First-principles data

Ba2Zn3 in Immm by BLYP (remark: doubtful: it includes the strain energy of another functional's geometry) => formation energy -0.28 eV/atom
TiSi3C4 in Amm2, -2% biaxial strain in the (001) plane by GFN1-xTB (tight binding) => theoretical band gap 0.89 eV
LaNi2As2 in I4/mmm, -0.75% biaxial strain in the (001) plane by r2SCAN-L => volume 17.5 Å³/atom
Zn3MoO6 in R-3 by r2SCAN+rVV10 => volume 10.8 Å³/atom
In2Al4N5As in Cm by SOGGA11 => volume 13.6 Å³/atom
Pb6S5Se in P-3m1 by r2SCAN+SOC => theoretical band gap 0.15 eV
Fe3Ni3Ga2 in Fmmm by r²SCAN => formation energy -0.17 eV/atom
Ba2IrO4 in I4/mmm, +0.5% biaxial strain in the (110) plane by GGA-PBEsol => volume 15.0 Å³/atom
Cd3Zn2Se2Te3 in R3m by r²SCAN (remark: without LO-TO splitting) => highest zone-center phonon frequency 198 cm-1
Fe4Al3 in I4/mmm by r2SCAN+rVV10 => density of states within about 0.2 eV of the Fermi level 0.448 states/eV per atom, spin polarisation near the Fermi level -19.75 %, largest spin moment on one atom 2.641 μB
InGa3P3Sb in R3m, +0.5% biaxial strain in the (0001) plane by r²SCAN => energy relative to the unstrained cell 0.564 meV/atom, mean in-plane stress, positive in tension 0.758 GPa
wurtzite ZnSe in P63mc, -1.5% biaxial strain in the (10-10) plane by r2SCAN+D4 => theoretical band gap 2.01 eV; vs experimental value: unstrained ZnSe (wurtzite, P63mc): band gap = 2.8 eV (300 K, direct)
Na2BrF in P4/mmm by HSE => theoretical band gap 6.09 eV
LiCo2GaO4 in I-42m by GGA-PBEsol (remark: not the ground state) => formation energy -1.28 eV/atom
Sr2AlO3H in I4mm, at 12 GPa by r²SCAN => static dielectric constant 9.6
AgP3O6 in P2/m by HSE (remark: doubtful: two programs disagree under PBEsol) => β of the conventional cell 98.32 °